DFT results

Compound; Space group; Theory; Volume [Å³ per atom]
Zr2AgCu; P4mm, #99; PET-MAD-S 1.6 (machine-learned potential); 18.8